Relaxed structures from a DFT study of Zn on Al's site near the interface of amorphous Al2O3 on amorphous In3GaZn2O8

They can include metastable forms and reference structures, such as a clean host or a free molecule. Learned potentials proposed many of the starting structures, and made any amorphous part.

A periodic cell (Al51Ga10In30O158Zn21, charge -1), relaxed in r2SCAN:
270
Lattice="11 0 0 0 11 0 0 0 26.1985" pbc="T T T"
O 7.536 9.465 0.249
O 0.335 10.067 0.211
In 8.254 3.511 0.374
In 2.552 3.741 0.637
O 5.55 7.155 0.641
Zn 6.925 0.226 0.813
Zn 3.595 0.333 0.772
O 9.222 5.179 1.016
Ga 5.732 5.26 1.047
O 5.966 3.186 1.146
In 3.469 7.45 1.106
In 9.392 9.104 1.088
O 1.313 7.729 1.164
O 3.852 5.213 1.414
In 0.086 6.026 1.421
Zn 0.044 2.418 1.622
O 9.175 2.243 1.711
O 3.271 9.671 1.742
O 3.287 2.032 1.909
Zn 1.336 9.713 1.961
O 1.035 3.976 2.268
O 5.845 0.107 2.431
O 9.437 7.489 2.42
O 0.86 0.791 2.563
O 8.851 10.517 2.575
Zn 8.455 5.718 2.722
In 5.331 2.117 2.792
O 6.522 5.622 2.76
O 3.929 7.26 3.168
Zn 4.129 5.186 3.419
Ga 10.326 0.091 3.509
Ga 2.337 1.544 3.472
Zn 8.862 2.728 3.537
O 0.566 6.511 3.617
O 0.243 9.439 3.635
In 4.28 9.453 3.577
O 7.156 1.964 3.941
O 9.438 4.502 4.021
Ga 10.187 7.731 4.133
O 4.712 3.522 4.196
O 6.156 8.918 4.197
In 7.264 10.699 4.158
O 3.542 0.37 4.274
In 0.647 4.435 4.315
Zn 2.308 7.123 4.3
O 10.036 1.498 4.605
In 6.423 6.885 4.579
O 2.66 5.288 4.817
O 1.767 2.582 4.882
O 8.539 7.131 5.026
O 2.946 8.718 5.228
Zn 1.179 9.489 5.383
In 6.306 2.876 5.633
O 8.836 10.158 5.586
O 6.851 4.994 5.681
O 10.845 8.099 5.905
O 6.329 0.483 5.98
Zn 4.299 0.504 6.05
In 8.961 4.982 6.076
In 3.134 3.909 6.209
O 0.118 4.856 6.302
O 5.16 6.938 6.271
In 9.174 1.038 6.485
Zn 1.177 1.602 6.526
O 4.501 2.381 6.605
O 8.129 2.944 6.737
In 8.875 8.408 6.878
O 1.159 10.668 6.862
Zn 0.386 6.573 7.081
In 3.891 8.256 7.142
Zn 5.87 5.489 7.323
O 10.611 2.033 7.499
O 4.289 10.303 7.606
O 2.118 2.847 7.736
O 9.364 6.417 7.663
O 1.792 7.764 7.867
O 7.163 8.734 8.028
In 6.43 10.754 8
O 4.164 4.735 8.057
Ga 0.93 9.473 8.217
O 8.366 0.543 8.383
In 3.99 2.548 8.7
In 7.788 2.775 8.849
O 10.175 9.134 8.77
O 5.951 1.721 8.883
O 6.832 4.814 8.901
In 0.377 3.024 9.118
Zn 8.629 5.597 9.271
O 4.372 8.045 9.254
O 9.442 3.85 9.709
Zn 2.275 7.517 9.83
O 1.803 9.648 9.841
In 3.945 10.114 9.875
O 3.245 1.075 9.984
In 4.804 5.214 10.042
In 6.567 8.197 9.994
In 9.255 0.073 10.19
O 6.069 10.252 10.184
Ga 10.156 8.043 10.331
O 10.854 1.326 10.353
O 1.843 3.735 10.394
O 8.501 7.2 10.413
O 0.522 6.887 10.593
Zn 1.492 0.435 10.672
O 4.622 3.258 10.684
Zn 5.954 1.626 10.89
O 7.952 1.674 10.864
O 3.196 6.319 11.057
O 6.01 6.467 11.149
O 9.851 9.507 11.502
Ga 3.02 2.747 11.583
In 1.429 5.303 11.85
In 9.212 2.946 11.888
O 3.733 9.54 11.997
Zn 7.865 6.396 12.157
O 2.086 1.301 12.316
In 4.492 7.475 12.305
O 10.837 4.002 12.425
O 5.24 1.283 12.622
O 7.98 4.549 12.602
O 6.268 8.572 12.575
Zn 5.54 10.383 12.737
O 2.91 4.091 12.844
O 10.001 1.386 13.282
Ga 9.926 8.952 13.29
O 8.688 7.571 13.494
Ga 0.816 1.45 13.601
In 2.469 9.496 13.646
O 0.641 8.387 13.688
O 0.894 5.686 13.994
O 3.404 7.556 14.003
O 5.685 3.938 14.149
Ga 5.874 2.059 14.157
Al 10.938 4.248 14.154
Al 7.503 4.234 14.276
O 7.694 2.438 14.432
Zn 3.858 4.483 14.374
In 7.127 8.59 14.549
O 6.489 10.557 14.47
O 1.313 10.969 14.577
O 0.927 2.906 14.712
O 9.427 9.909 14.793
Al 0.744 7.113 14.929
O 9.449 4.528 15.07
In 9.094 1.057 15.196
O 7.265 5.708 15.355
O 3.051 9.403 15.723
O 5.117 1.687 15.797
O 10.218 7.287 15.849
O 4.041 5.789 15.896
Al 3.636 7.657 15.855
O 5.608 7.717 15.914
Al 8.943 6.036 15.966
O 1.91 6.903 16.202
Zn 6.102 0.093 16.294
O 2.971 3.563 16.276
Al 9.738 8.999 16.312
Al 1.811 10.546 16.273
Al 5.759 5.89 16.383
Al 1.211 2.664 16.471
O 8.079 8.388 16.596
O 10.398 2.091 16.661
Al 2.364 5.223 16.689
O 8.044 0.28 16.833
O 2.044 1.169 16.881
Al 4.516 2.899 16.914
O 0.274 9.744 16.942
O 0.633 4.337 17.044
O 5.717 4.209 17.206
Al 9.766 3.609 17.343
O 8.869 5.193 17.543
Al 6.535 8.309 17.493
O 5.481 9.783 17.51
O 8.027 2.888 17.778
O 3.795 7.743 17.864
O 6.585 6.44 17.966
Al 7.248 4.457 18.092
O 2.567 10.279 18.228
Al 7.946 1.219 18.298
O 4.207 2.065 18.427
O 2.525 5.315 18.45
Al 4.045 9.389 18.363
Al 2.552 1.168 18.691
Al 0.807 9.644 18.674
O 1.424 2.59 18.839
Al 2.667 6.969 18.961
Al 1.077 4.386 19.059
O 6.491 0.649 19.162
O 10.181 3.517 19.161
O 1.299 8.028 19.181
O 6.861 8.564 19.27
O 10.119 9.115 19.281
O 9.309 0.933 19.41
Al 10.87 1.878 19.54
O 0.025 5.778 19.458
O 0.75 0.218 19.58
Al 7.193 6.833 19.683
Al 5.079 1.582 19.926
O 7.468 4.757 19.856
Al 9.413 5.053 19.939
Al 10.632 7.463 19.916
O 8.901 6.818 20.052
O 4.516 9.373 20.164
Al 6.373 10.045 20.228
Al 9.453 10.386 20.268
O 3.357 0.915 20.377
O 3.396 6.81 20.559
O 1.809 4.339 20.907
O 5.903 6.425 20.867
O 5.88 2.874 20.957
O 7.94 10.232 21.077
O 0.409 1.92 21.292
Al 6.112 4.674 21.299
Al 4.8 7.803 21.304
O 5.558 0.397 21.376
Al 0.917 0.205 21.461
Al 3.785 10.53 21.467
O 9.803 4.643 21.631
Al 2.912 5.522 21.648
O 0.124 7.455 21.632
O 2.068 9.862 21.568
O 10.38 10.414 21.753
O 6.126 8.79 22.033
Al 1.351 3.115 22.084
O 4.333 4.602 22.214
Al 6.466 1.72 22.273
Al 1.677 8.17 22.396
Al 0.081 5.769 22.52
O 3.584 8.263 22.603
O 8.133 2.28 22.688
Al 7.526 9.575 22.651
O 7.153 4.857 22.822
O 1.852 6.315 22.816
O 2.739 2.413 23
Al 8.782 4.068 22.962
O 0.617 4.054 23.335
O 3.964 10.925 23.292
Al 10.418 9.997 23.442
O 0.978 0.425 23.455
Al 4.113 3.411 23.507
O 8.945 8.9 23.481
O 7.021 0.08 23.595
O 5.56 2.396 23.681
O 9.808 5.902 23.78
Al 2.622 0.859 23.878
O 0.715 8.811 23.872
O 4.963 6.42 24.127
Al 8.454 1.426 24.242
Al 6.517 5.754 24.233
Al 4.101 7.893 24.223
Al 9.21 7.381 24.426
Al 5.385 10.786 24.35
O 9.791 0.309 24.583
O 9.307 3.371 24.596
O 5.332 9.09 24.845
O 7.515 7.105 24.852
Al 0.033 3.857 24.959
O 3.978 3.386 25.293
Al 0.501 0.609 25.358
O 2.776 8.036 25.36
O 2.325 0.624 25.561
Al 5.655 2.581 25.589
O 6.567 4.593 25.573
Al 0.983 8.405 25.631
O 7.426 1.774 25.659
O 5.159 0.757 25.827
O 10.224 7.769 25.814
Al 6.508 8.2 25.834
O 0.426 2.335 25.86
O 0.99 4.954 25.97

A periodic cell (Al51Ga10In30O158Zn21, net moment 1 μB), relaxed in r2SCAN:
270
Lattice="11 0 0 0 11 0 0 0 26.1985" pbc="T T T"
O 7.536 9.467 0.248
O 0.33 10.063 0.202
In 8.256 3.52 0.37
In 2.558 3.75 0.626
O 5.552 7.157 0.63
Zn 6.914 0.229 0.797
Zn 3.59 0.342 0.762
O 9.218 5.19 1.01
Ga 5.736 5.267 1.038
O 5.972 3.198 1.142
In 3.473 7.456 1.102
In 9.395 9.104 1.073
O 1.315 7.731 1.16
O 3.856 5.217 1.417
In 0.088 6.028 1.402
Zn 0.053 2.43 1.608
O 9.185 2.251 1.708
O 3.272 9.679 1.74
O 3.295 2.037 1.915
Zn 1.335 9.709 1.953
O 1.038 3.994 2.259
O 5.853 0.115 2.437
O 9.444 7.499 2.42
O 0.866 0.804 2.558
O 8.864 10.512 2.584
Zn 8.457 5.73 2.714
In 5.342 2.13 2.787
O 6.521 5.629 2.763
O 3.938 7.27 3.168
Zn 4.136 5.186 3.415
Ga 10.339 0.105 3.501
Ga 2.344 1.543 3.476
Zn 8.872 2.733 3.531
O 0.571 6.521 3.625
O 0.259 9.451 3.648
In 4.287 9.459 3.571
O 7.165 1.971 3.946
O 9.442 4.51 4.017
Ga 10.198 7.747 4.131
O 4.711 3.518 4.214
O 6.156 8.932 4.22
In 7.275 10.707 4.155
O 3.531 0.359 4.293
In 0.651 4.445 4.311
Zn 2.314 7.128 4.29
O 10.039 1.501 4.614
In 6.427 6.892 4.572
O 2.666 5.294 4.821
O 1.769 2.58 4.893
O 8.546 7.141 5.033
O 2.958 8.707 5.247
Zn 1.197 9.501 5.391
In 6.318 2.87 5.641
O 8.828 10.169 5.612
O 6.856 4.988 5.686
O 10.851 8.116 5.918
O 6.345 0.504 5.998
Zn 4.313 0.491 6.056
In 8.963 5.004 6.062
In 3.151 3.891 6.184
O 0.111 4.856 6.306
O 5.204 6.945 6.293
In 9.176 1.052 6.492
Zn 1.186 1.606 6.548
O 4.507 2.368 6.625
O 8.142 2.958 6.764
In 8.876 8.421 6.877
O 1.211 10.666 6.886
Zn 0.391 6.579 7.066
In 3.898 8.232 7.143
Zn 5.889 5.477 7.33
O 10.626 1.98 7.559
O 4.336 10.274 7.619
O 2.115 2.887 7.75
O 9.361 6.437 7.669
O 1.792 7.761 7.9
In 6.444 10.782 8.018
O 4.181 4.733 8.069
O 7.196 8.786 8.081
Ga 0.93 9.479 8.236
O 8.368 0.567 8.409
In 3.992 2.56 8.706
O 10.176 9.154 8.806
O 5.962 1.736 8.923
In 7.816 2.787 8.87
O 6.827 4.837 8.948
In 0.389 3.064 9.123
Zn 8.644 5.607 9.265
O 4.425 8.004 9.26
O 9.461 3.876 9.739
Zn 2.213 7.503 9.849
In 3.935 10.086 9.841
O 3.253 1.042 9.911
O 1.795 9.647 9.873
In 4.785 5.262 10.039
In 6.574 8.169 9.992
In 9.292 0.092 10.193
O 6.041 10.22 10.334
O 10.868 1.377 10.417
O 1.799 3.834 10.44
Ga 10.12 8.062 10.365
O 8.484 7.177 10.453
Zn 1.532 0.497 10.657
O 4.588 3.291 10.718
O 0.486 6.919 10.685
Zn 5.965 1.745 10.907
O 7.974 1.697 10.888
O 3.162 6.344 11.069
O 6.01 6.464 11.238
O 9.82 9.521 11.532
Ga 2.966 2.898 11.617
In 9.29 2.912 11.916
In 1.362 5.378 11.972
O 3.741 9.539 11.99
Zn 7.899 6.272 12.19
O 2.152 1.38 12.306
In 4.462 7.46 12.316
O 10.891 3.956 12.541
Zn 5.588 10.377 12.547
O 5.343 1.247 12.629
O 6.25 8.607 12.607
O 8.079 4.476 12.758
O 2.932 4.22 12.897
O 10.064 1.364 13.324
Ga 9.88 8.943 13.317
O 8.633 7.562 13.466
Ga 0.882 1.493 13.602
In 2.4 9.452 13.582
O 0.575 8.387 13.777
O 3.377 7.589 14.003
O 0.734 5.722 14.12
Ga 5.935 1.997 14.212
O 5.784 3.878 14.271
Al 10.921 4.197 14.294
Zn 3.938 4.403 14.431
O 6.184 10.469 14.442
O 7.719 2.293 14.548
Al 7.665 4.154 14.466
O 1.335 10.957 14.535
In 7.148 8.593 14.565
O 1.013 2.89 14.766
O 9.217 9.881 14.761
Al 0.592 7.149 15.083
In 9.239 1.071 15.275
O 9.437 4.175 15.276
O 7.329 5.717 15.437
O 4.971 1.611 15.729
O 3.201 9.531 15.671
Al 3.649 7.652 15.838
O 4.056 5.801 15.896
O 5.587 7.741 15.865
Zn 4.871 10.707 15.878
O 10.14 7.405 16.042
O 1.927 6.975 16.2
Al 1.811 10.57 16.243
O 3.017 3.59 16.297
Al 5.77 5.843 16.398
Al 8.674 6.475 16.406
Al 1.301 2.664 16.545
Al 9.543 9.336 16.507
O 10.524 2.04 16.74
Al 2.362 5.254 16.662
O 8.011 8.252 16.653
O 2.182 1.16 16.833
Al 4.521 2.847 16.913
O 0.304 9.805 16.894
O 0.661 4.385 16.961
O 8.605 10.896 16.994
Al 9.802 3.658 17.127
O 5.747 4.145 17.203
Al 6.403 8.323 17.497
O 5.417 9.829 17.479
O 8.056 2.703 17.634
O 8.808 5.16 17.631
O 6.525 6.489 17.93
O 3.814 7.755 17.857
Al 7.275 4.215 18.106
Al 8.031 1.035 18.24
O 2.582 10.258 18.197
O 4.25 2.019 18.421
O 2.518 5.332 18.421
Al 4.042 9.379 18.442
Al 0.817 9.658 18.628
Al 2.574 1.145 18.69
O 1.459 2.606 18.714
Al 2.66 6.976 18.946
Al 1.062 4.401 19.019
O 6.549 0.581 19.134
O 10.205 3.532 19.051
O 1.298 8.047 19.154
O 6.799 8.567 19.249
O 10.106 9.14 19.207
Al 10.871 1.891 19.439
O 0.023 5.802 19.402
O 0.794 0.243 19.51
O 9.321 0.947 19.464
Al 7.151 6.817 19.636
O 7.435 4.693 19.819
Al 9.403 5.048 19.825
Al 5.131 1.539 19.91
O 8.872 6.818 19.943
Al 10.616 7.476 19.866
O 4.513 9.359 20.191
Al 6.392 10.025 20.254
Al 9.46 10.383 20.266
O 3.376 0.898 20.364
O 3.396 6.813 20.539
O 5.901 6.404 20.846
O 5.886 2.843 20.949
O 1.802 4.336 20.858
O 7.964 10.181 21.082
O 0.441 1.932 21.205
Al 6.107 4.647 21.282
Al 4.804 7.782 21.318
Al 0.936 0.222 21.408
O 5.58 0.376 21.356
O 9.783 4.667 21.549
O 2.07 9.865 21.542
Al 3.788 10.523 21.474
Al 2.901 5.515 21.613
O 0.094 7.475 21.587
O 10.417 10.406 21.718
Al 1.345 3.119 22.047
O 6.135 8.772 22.032
O 4.324 4.597 22.187
Al 6.484 1.703 22.28
Al 1.663 8.173 22.367
Al 0.05 5.778 22.451
O 3.574 8.262 22.596
O 8.146 2.292 22.672
Al 7.528 9.569 22.667
O 7.148 4.855 22.801
O 1.821 6.313 22.761
Al 8.797 4.101 22.923
O 2.727 2.428 22.986
O 0.576 4.05 23.286
O 3.966 10.939 23.282
O 0.977 0.439 23.426
Al 10.435 10.015 23.417
Al 4.112 3.412 23.49
O 8.961 8.913 23.482
O 7.007 0.087 23.574
O 5.559 2.398 23.671
O 9.772 5.896 23.719
Al 2.617 0.87 23.86
O 0.72 8.814 23.854
O 4.965 6.427 24.101
Al 8.499 1.49 24.242
Al 6.52 5.756 24.213
Al 4.1 7.896 24.215
Al 5.385 10.796 24.346
Al 9.214 7.38 24.405
O 9.8 0.325 24.565
O 9.309 3.371 24.578
O 7.516 7.112 24.834
O 5.329 9.097 24.839
Al 0.043 3.848 24.929
Al 0.502 0.609 25.347
O 3.979 3.391 25.281
O 2.776 8.028 25.355
O 2.325 0.617 25.543
O 7.433 1.786 25.648
Al 5.662 2.594 25.576
O 6.566 4.598 25.56
Al 0.984 8.401 25.615
O 5.163 0.766 25.827
O 0.432 2.335 25.846
O 10.233 7.749 25.799
Al 6.51 8.203 25.822
O 0.989 4.949 25.945

A periodic cell (Al51Ga10In30O158Zn21, charge -1), relaxed in r2SCAN:
270
Lattice="11 0 0 0 11 0 0 0 26.1985" pbc="T T T"
O 7.542 9.462 0.242
O 0.338 10.063 0.202
In 8.268 3.513 0.354
In 2.559 3.733 0.619
O 5.56 7.152 0.643
Zn 6.923 0.224 0.797
Zn 3.605 0.326 0.754
O 9.224 5.181 1.009
Ga 5.739 5.256 1.032
O 5.973 3.186 1.134
In 3.474 7.444 1.095
In 9.397 9.099 1.075
O 1.313 7.725 1.158
O 3.857 5.204 1.407
In 0.091 6.019 1.399
Zn 0.051 2.413 1.605
O 9.181 2.244 1.703
O 3.273 9.668 1.736
O 3.292 2.021 1.909
Zn 1.336 9.707 1.952
O 1.04 3.975 2.252
O 5.851 0.104 2.427
O 9.433 7.49 2.415
O 0.862 0.791 2.563
O 8.857 10.506 2.582
Zn 8.46 5.711 2.714
In 5.342 2.117 2.779
O 6.524 5.61 2.755
O 3.926 7.253 3.16
Zn 4.129 5.17 3.409
Ga 10.332 0.089 3.507
Ga 2.345 1.53 3.475
Zn 8.863 2.71 3.532
O 0.557 6.502 3.611
O 0.25 9.434 3.637
In 4.276 9.438 3.572
O 7.156 1.95 3.947
O 9.437 4.487 4.013
Ga 10.184 7.728 4.129
O 4.707 3.503 4.2
O 6.151 8.914 4.206
In 7.267 10.691 4.163
O 3.533 0.343 4.286
In 0.643 4.424 4.303
Zn 2.299 7.107 4.279
O 10.025 1.481 4.62
In 6.426 6.872 4.562
O 2.655 5.273 4.804
O 1.761 2.563 4.89
O 8.536 7.12 5.025
O 2.935 8.688 5.233
Zn 1.179 9.482 5.387
In 6.306 2.85 5.642
O 8.823 10.146 5.612
O 6.854 4.966 5.67
O 10.839 8.091 5.908
O 6.344 0.482 6.011
Zn 4.313 0.467 6.054
In 8.957 4.969 6.067
In 3.133 3.886 6.19
O 5.166 6.903 6.249
O 0.11 4.839 6.294
In 9.169 1.023 6.508
Zn 1.168 1.599 6.554
O 4.489 2.349 6.608
O 8.129 2.932 6.755
In 8.863 8.393 6.888
O 1.14 10.655 6.872
Zn 0.374 6.557 7.071
In 3.875 8.189 7.129
Zn 5.886 5.469 7.315
O 10.602 2.017 7.54
O 4.313 10.232 7.586
O 9.353 6.401 7.663
O 2.104 2.872 7.752
O 1.765 7.734 7.895
O 4.162 4.724 8.033
In 6.432 10.744 8.04
O 7.165 8.725 8.062
Ga 0.89 9.448 8.215
O 8.361 0.544 8.424
In 3.99 2.536 8.694
O 10.145 9.106 8.784
O 5.957 1.733 8.925
In 7.801 2.79 8.865
O 6.821 4.82 8.91
In 0.372 3.07 9.125
O 4.38 7.939 9.227
Zn 8.611 5.615 9.279
O 9.443 3.883 9.749
O 1.757 9.633 9.841
In 3.898 10.042 9.8
O 3.238 1.004 9.864
Zn 2.189 7.509 9.871
In 4.708 5.287 10.005
In 6.549 8.142 10.011
In 9.264 0.125 10.235
O 6.005 10.187 10.219
O 10.868 1.375 10.393
O 1.754 3.88 10.436
Ga 10.095 8.074 10.383
O 8.469 7.178 10.466
Zn 1.525 0.481 10.631
O 4.535 3.309 10.683
O 0.466 6.944 10.727
O 7.961 1.731 10.897
Zn 5.944 1.779 10.915
O 3.129 6.348 11.102
O 5.981 6.415 11.195
O 9.836 9.552 11.534
Ga 2.922 2.926 11.591
In 9.259 2.985 11.918
O 3.644 9.475 11.939
In 1.331 5.416 12.023
Zn 7.852 6.336 12.246
O 2.123 1.399 12.263
In 4.481 7.417 12.357
Zn 5.44 10.347 12.456
O 5.305 1.266 12.601
O 10.886 3.982 12.574
O 6.219 8.587 12.581
O 8.052 4.516 12.776
O 2.883 4.207 12.903
O 10.037 1.426 13.316
Ga 9.864 8.994 13.34
O 8.62 7.639 13.47
Ga 0.869 1.502 13.571
In 2.354 9.39 13.574
O 0.519 8.378 13.858
O 3.334 7.564 14.006
O 0.663 5.733 14.228
Ga 6.06 1.465 14.259
Al 10.915 4.172 14.339
Zn 3.869 4.267 14.445
O 7.611 2.34 14.517
Al 7.661 4.203 14.492
O 5.778 4.44 14.526
In 7.103 8.688 14.527
O 6.121 10.56 14.518
O 1.328 10.957 14.484
O 9.216 9.993 14.744
O 1.016 2.857 14.784
Al 0.484 7.166 15.201
In 9.259 1.222 15.289
O 9.433 3.959 15.281
O 7.542 5.77 15.491
O 4.949 1.683 15.7
O 3.162 9.516 15.677
Al 3.612 7.623 15.845
O 5.572 7.652 15.806
Al 5.755 5.65 15.93
O 3.947 5.808 15.899
Zn 4.772 10.747 15.961
O 10.058 7.506 16.192
Al 1.776 10.58 16.193
O 3.013 3.583 16.308
O 1.868 7.019 16.272
Al 9.498 9.438 16.485
Al 1.327 2.66 16.571
O 7.916 8.444 16.62
Al 2.343 5.269 16.663
Al 8.543 6.643 16.677
O 2.211 1.14 16.813
O 10.565 2.033 16.838
Al 4.556 2.906 16.909
O 0.286 9.865 16.892
O 8.612 0.027 16.974
O 0.669 4.387 16.956
Al 9.823 3.672 17.154
O 5.74 4.225 17.203
Al 6.325 8.266 17.458
O 5.38 9.81 17.493
O 8.059 2.815 17.651
O 8.949 5.191 17.705
O 6.846 6.486 17.88
O 3.859 7.734 17.886
Al 7.282 4.405 18.061
Al 8.046 1.138 18.235
O 2.59 10.268 18.233
O 4.278 2.041 18.399
O 2.524 5.321 18.428
Al 4.026 9.362 18.473
Al 0.819 9.673 18.612
Al 2.617 1.148 18.664
O 1.501 2.598 18.7
Al 2.662 6.965 18.941
Al 1.081 4.394 19.041
O 6.561 0.624 19.101
O 10.27 3.542 19.086
O 1.32 8.069 19.154
O 6.745 8.559 19.23
O 10.118 9.156 19.209
Al 10.896 1.886 19.412
O 0.074 5.819 19.448
O 0.777 0.237 19.521
O 9.313 0.983 19.479
Al 7.201 6.856 19.653
O 7.458 4.731 19.827
Al 9.432 5.067 19.797
Al 5.149 1.575 19.891
Al 10.649 7.499 19.874
O 8.915 6.855 19.968
O 4.528 9.374 20.217
Al 6.401 10.073 20.164
O 3.41 0.921 20.346
Al 9.465 10.404 20.253
O 3.399 6.823 20.543
O 5.91 6.422 20.821
O 5.898 2.866 20.942
O 1.837 4.322 20.86
O 7.953 10.137 21.038
O 0.461 1.936 21.197
O 5.614 0.39 21.336
Al 6.141 4.671 21.257
Al 4.815 7.793 21.324
Al 0.928 0.226 21.405
O 9.789 4.686 21.543
Al 3.805 10.554 21.463
Al 2.914 5.519 21.612
O 0.111 7.509 21.599
O 2.087 9.893 21.555
O 10.399 10.428 21.725
Al 1.359 3.116 22.046
O 6.125 8.727 22.125
O 4.341 4.613 22.192
Al 6.492 1.725 22.263
Al 0.052 5.79 22.438
Al 1.679 8.18 22.371
O 3.567 8.249 22.606
Al 7.53 9.556 22.641
O 8.155 2.293 22.666
O 7.16 4.865 22.797
O 1.82 6.307 22.755
Al 8.811 4.105 22.914
O 2.744 2.427 22.984
O 0.581 4.043 23.281
O 3.989 10.948 23.271
O 0.981 0.449 23.432
Al 10.433 10.01 23.416
Al 4.126 3.419 23.483
O 8.964 8.909 23.471
O 7.032 0.082 23.567
O 5.573 2.404 23.663
O 9.786 5.905 23.718
Al 2.629 0.867 23.854
O 0.73 8.825 23.859
O 4.966 6.419 24.136
Al 8.486 1.459 24.226
Al 6.526 5.754 24.212
Al 4.106 7.894 24.219
Al 5.404 10.784 24.337
Al 9.215 7.382 24.401
O 9.803 0.317 24.566
O 9.315 3.379 24.574
O 7.522 7.107 24.841
Al 0.049 3.845 24.922
O 5.318 9.099 24.866
Al 0.512 0.605 25.337
O 3.986 3.385 25.275
O 2.776 8.02 25.355
O 2.338 0.609 25.537
O 7.44 1.778 25.641
Al 5.668 2.586 25.569
O 6.575 4.592 25.557
Al 0.987 8.402 25.616
O 5.173 0.761 25.814
O 0.441 2.33 25.843
O 10.234 7.753 25.794
Al 6.51 8.197 25.826
O 0.995 4.943 25.942
